Computed values

formula & case & method & remark & infrared intensity per cell for polarization perpendicular to the surface [km/mol] \\
\hline
Si(001)-(2×1) slab with the remaining surface sites passivated by hydrogen & band of the Ge-H stretch of GeH bonded to three Si (one mode per cell) at the reacting site after the step H2O(g) → OH* + H* (at the two atoms of one dimer (bare Si and bare Ge)), cell area 2.4 nm² & GGA-PBEsol & not checked against measurements; the product may have lower forms & 19 \\
OH-terminated α-cristobalite SiO2(101) with 4.9 single Si-OH groups per nm² & band of the bend of CH bonded to two C and Hf (mixed with the C-C stretch of CH bonded to two C and Hf; the highest in wavenumber of 6 such; 4 modes per cell) at the reacting site before the step O-Hf(C5H5)2Cl* + H2O → O-Hf(C5H5)2(OH)* + HCl (earlier: HfCp2Cl2 binds at O-H and loses Cl as HCl), cell area 1.6 nm² & GGA-PBEsol & not checked against measurements & 3.3 \\
β-Si3N4(0001) with 6.0 NH2 and 6.0 NH per nm² & band of the N-H stretch of NH bonded to two Si (one mode per cell) at the reacting site after the step N-H* + B2H6 → N-B2H5* + H2, 1.5 nm² cell & r2SCAN+rVV10 & not checked against measurements; the product may have lower forms & 14 \\
clean (0001) surface of ruthenium & band of the rock of CH3 bonded to three Ru (4 modes per cell) at the reacting site before the step AlMe2* → AlMe* + Me* (earlier: AlMe3 monomer dissociates at its bond to Me), cell area 1.0 nm² & GGA-PBEsol & not checked against measurements; one Me had left the Al atom beforehand, which the equation doesn't show; other bonds also changed, which the equation doesn't show & 0.1 \\